Simulation summary

According to PBEsol on rescaled r²SCAN geometries, the Al_Cu–F_Cu defect pair in Cu (No. 225) (108-site supercell, pair separation 4.35 Å, ideal site separation 4.37 Å, 1 common host neighbor) (remark: the same calculation in r2SCAN missed its lab check on indium's pairs in Cu and Ag) has a binding energy E_b (positive values indicate an attractive interaction) of 0.000 eV. At the DFT-r2SCAN level, the complex of off-centre F_Al with one O interstitial in Al (No. 225) (108-site cell, d(F–O) = 2.66 Å, 1 host neighbor in common, CN(F–Al) = 3, CN(O–Al) = 4) (remark: not checked against measurements; may include binding to the vacancy beside F; the interaction reaches far, so further shells and periodic images may matter) shows a binding energy E_b (positive values indicate an attractive interaction) of 0.268 eV. According to r²SCAN+rVV10, single Rh atom on free-standing monolayer 1H-WS2 with a V_WS6 vacancy complex (one W and its six S neighbours missing) (remark: this method missed its lab check; the empty opening is metastable) has a depth of the deepest binding site below the free-atom energy (positive if bound) of 7.01 eV, a most favorable site energy measured from bulk rhodium of -1.22 eV and a most favorable site energy, adatom on the perfect sheet as reference of -4.33 eV. According to HSE06+rVV10 on r²SCAN+rVV10 geometries, In adatom on a free-standing 1T-TiS2 monolayer containing a single top-layer S vacancy (remark: the same calculation in r2SCAN+rVV10 missed its lab check) has a depth of the deepest binding site below the free-atom energy (positive if bound) of 3.02 eV, an E_TS (through-sheet penetration, free atom = 0) of -0.12 eV, a most favorable site energy, adatom on the perfect sheet as reference of -0.23 eV and an energy relative to an adatom on the pristine sheet at the transition state for passing through of 2.67 eV. At the rev-vdW-DF2 on r²SCAN+rVV10 geometries level, single lithium adatom on suspended monolayer TiS2 (1T polytype) without defects (remark: the same calculation in r2SCAN+rVV10 missed its lab check) shows a depth of the deepest binding site below the free-atom energy (positive if bound) of 3.40 eV and an E_TS (through-sheet penetration, free atom = 0) of -0.34 eV. At the rev-vdW-DF2 on r²SCAN+rVV10 geometries level, Na/1H-MoS2 free-standing monolayer with two adjacent top-face S monovacancies (one Na atom) (remark: the same calculation in r2SCAN+rVV10 missed its lab check) shows a depth of the deepest binding site below the free-atom energy (positive if bound) of 2.26 eV, an E_TS (through-sheet penetration, free atom = 0) of 4.30 eV, a most favorable site energy, adatom on the perfect sheet as reference of -1.08 eV and an energy relative to an adatom on the pristine sheet at the transition state for passing through of 5.49 eV. At the r²SCAN+rVV10 level, one Ru atom on free-standing pristine monolayer h-BN, at 4% biaxial tension (remark: this method missed its lab check) shows a depth of the deepest binding site below the free-atom energy (positive if bound) of 1.27 eV, an E_TS (through-sheet penetration, free atom = 0) of 3.21 eV, a most favorable site energy measured from bulk ruthenium of 5.40 eV and an energy change on moving one Ru atom from the bulk to the transition state for crossing the sheet of 9.89 eV.